Task: estimate the rev-vdW-DF2 result for a supported In_6 cluster on bare GaAs(110) (lowest-energy structure found, unreacted with the surface) (remark: the same calculation in r2SCAN+rVV10 missed its lab check; a larger cell may hold a lower, longer shape; a cluster changed between flat and heaped in this method; the flat form isn't level).
Answer: energy cost of splitting off one atom as an isolated adatom 0.60 eV

Q: What does DFT (PBEsol) give for a 4-atom Nb cluster on bare β-Mo2N(001) (lowest form found, unreacted with the surface) (remark: the same calculation in r2SCAN+rVV10 missed its lab check; rests on an intact structure that is metastable against reacting with the surface)?
A: The energy cost of splitting off one atom as an isolated adatom is 1.55 eV and the energy required to break up into separate 2- and 2-atom clusters on the surface is 1.75 eV.

Q: What does rev-vdW-DF2 give for Sn_6 cluster on Si(100)-(2×1) with H on both dimer atoms, one apiece (lowest-energy structure found, unreacted with the surface) (remark: the same calculation in r2SCAN+rVV10 missed its lab check; the intact adatom is only metastable; rests on an intact structure that is metastable against reacting with the surface)?
A: The energy cost of splitting off one atom as an isolated adatom is 2.48 eV.

Task: estimate the r²SCAN+rVV10 result for a supported Sb_6 cluster on bare ZrN(100) (lowest-energy structure found, unreacted with the surface) (remark: this method missed its lab check; the program warned about an electronic state; the flat form isn't level).
Answer: energy cost of splitting off one atom as an isolated adatom -0.26 eV